Be₂SSe (I-42d, no. 122) (at 4 GPa) was studied in r²SCAN, where its total (electronic + ionic) dielectric constant equals 7.1. BaGa₂SiSe₆ (P1, no. 1) was studied in GGA-PBEsol, where its total (electronic + ionic) dielectric constant equals 14.4. ZnCdGa₄O₈ (zinc cadmium gallium oxide) (C2/m, no. 12) (+2.4% shear strain between [001] and [010]) was studied in GGA-PBEsol (remark: doubtful), where its total (electronic + ionic) dielectric constant equals 13.3. Within GGA-PBEsol, Ag₂TaAsO₆ (P-1, no. 2) is found to have a total (electronic + ionic) dielectric constant of 14.1. Within r²SCAN, AlB₄N₅ (I-4m2, no. 119) (-1.5% biaxial strain in the (001) plane) is found to have a total (electronic + ionic) dielectric constant of 8.4. Within r²SCAN+D3(BJ), zinc aluminate spinel (-2.25% uniaxial strain along [111]) is found to have a total (electronic + ionic) dielectric constant of 8.3. In the lab, unstrained ZnAl2O4 (Fd-3m) shows a static permittivity of 8.5 (ceramic, at 12.3 GHz). AlScN₂ (aluminum scandium nitride) (C2/m, no. 12) was studied in r²SCAN, where its total (electronic + ionic) dielectric constant equals 48.0. Ba2La2O2S3 (C2/m) was studied in r²SCAN, where its total (electronic + ionic) dielectric constant equals 15.3. Within N12, RbCaH₂F (P4/mmm, no. 123) (+1.6% uniaxial strain along [100], other dimensions held) is found to have a total (electronic + ionic) dielectric constant of 13.5. Bi₃Sb₃WO₁₂ (R3, no. 146) was studied in r²SCAN, where its total (electronic + ionic) dielectric constant equals 26.9. SrCa₂SSe₂ (Immm, no. 71) (-1.2% biaxial strain in the (001) plane) was studied in GGA-PBEsol, where its total (electronic + ionic) dielectric constant equals 11.8. Within GGA-PBEsol, CsLuScF₇ (cesium lutetium scandium fluoride) (Amm2, no. 38) is found to have a total (electronic + ionic) dielectric constant of 9.4.